Computed values

## polar orthorhombic (Pca21) ZrO2 with Gd on 6.25% of the cation sites and compensating vacancies on 1.56% of the O sites, clamped to the polar phase's (111) plane at +2% biaxial strain, in its own lowest orientation, one quasi-random Zr30Gd2O63 cell
PBEsol results
remark: not checked against measurements
energy relative to the polar o-phase (Pca2_1) film: 0.0 meV per formula unit

## t-HfO2:Al (P42/nmc) with 6.25% Al on the cation sublattice and 1.56% charge-compensating V_O on the O sublattice, in-plane lattice fixed to the polar phase's (001) plane at -2% biaxial strain, most stable orientation of this phase, one Hf30Al2O63 special quasirandom structure
LDA results
remark: the same calculation in r2SCAN+rVV10 missed its lab check; the tetragonal cell is distorted, and is tetragonal only on average
energy relative to the polar o-phase (Pca2_1) film: 12.2 meV per formula unit

## t-Hf0.5Zr0.5O2:Y (P42/nmc) with 6.25% Y on the cation sublattice and 1.56% charge-compensating V_O on the O sublattice, in-plane lattice fixed to the polar phase's (001) plane at -2% biaxial strain, most stable orientation of this phase, one Hf15Zr15Y2O63 special quasirandom structure
HSE06 on r2SCAN+rVV10 geometries results
remark: the same calculation in r2SCAN+rVV10 missed its lab check
energy relative to the polar o-phase (Pca2_1) film: 11.0 meV per formula unit

## Al-doped antipolar orthorhombic Pbca Hf0.5Zr0.5O2 with 6.25% Al on the cation sites and 1.56% charge-compensating O vacancies on the O sites, in-plane lattice fixed to the polar phase's (001) plane at -3% biaxial strain, most stable orientation of this phase, one Hf15Zr15Al2O63 special quasirandom structure
HSE06 on r2SCAN+rVV10 geometries results
remark: not checked against measurements
energy relative to the polar o-phase (Pca2_1) film: -62.3 meV per formula unit